Simulation summary

Task: estimate the r²SCAN+rVV10 result for the etch step (*O)SiF3 + H2O(g) → *OH + SiF3(OH)(g) (H2O breaking the last Si-O back bond; once the site has reacted with 2 HF) on a-SiO2 surface, OH coverage 4.1 nm⁻² (bonded neighbors of one Si in the initial state: F (1.56 Å), F (1.57 Å), F (1.57 Å), O (1.60 Å), lateral cell area 1.45 nm²) (remark: one patch of a glass that a learned potential made; one site of one small amorphous model; the surface is metastable, as it has a lower form).
Answer: Si-O distance at the transition state (a bond that the reaction forms) 1.71 Å, O-H distance at the transition state (a bond that the reaction forms) 1.19 Å, O-H distance at the transition state (a bond that the reaction breaks) 1.24 Å, Si-O distance at the transition state (a bond that the reaction breaks) 1.90 Å and lower bound on the transition state's imaginary frequency 1060 cm-1

Q: What does r²SCAN+rVV10 give for the etch step (*Si)SiHCl2 + H2O(g) → *SiH + SiHCl2(OH)(g) (H2O breaking the last Si-Si back bond) on Si(111), with one H on each top Si atom (1.15 nm² cell)?
A: The Si-O distance at the transition state (a bond that the reaction forms) is 1.78 Å, the Si-H distance at the transition state (a bond that the reaction forms) is 2.06 Å, the O-H distance at the transition state (a bond that the reaction breaks) is 1.06 Å, the Si-Si distance at the transition state (a bond that the reaction breaks) is 2.98 Å and the lower bound on the transition state's imaginary frequency is 384 cm-1.